Simulation summary

trigonal ordered Sr0.5Ca1.5GaSi3 in P3m1
functional: r2SCAN meta-GGA
mass density: 3.30 g/cm³
cohesive energy per atom: 3.93 eV per atom
density of states at the Fermi energy: 0.289 per eV per atom

tetragonal AlInCuNaTe4 in I-4
functional: r2SCAN+rVV10
enthalpy of formation: -0.52 eV per atom

hexagonal WTeSe in P-6m2
functional: HSE06+D3
computed direct band gap: 1.17 eV
computed band gap in the presence of spin-orbit coupling: 0.86 eV
mass density: 10.34 g/cm³
energy relative to competing phases: 33 meV/atom

orthorhombic AlLaSr2Ge2O9 in Cmcm
functional: r2SCAN meta-GGA
mass density: 4.51 g/cm³
energy relative to competing phases: 32 meV/atom
cohesive energy per atom: 5.82 eV per atom

IrSbTe in P213, temperature: 900, bands: hse06, carriers: holes, doping: 19
functional: strained cells' stresses (r2SCAN)
P-wave modulus M as provided to AMSET: 252 GPa

cubic Al2RhRu in Fm-3m, (110) slab
functional: DFT (PBEsol)
surface energy σ: 2.52 J/m2

tetragonal CuHoAsO in P4/nmm
functional: r2SCAN meta-GGA
remark: 4f moments left out
magnetic moment: 0.00 μ_B/atom

Mg3B5C in P-62m
functional: r2SCAN meta-GGA
enthalpy of formation: -0.19 eV per atom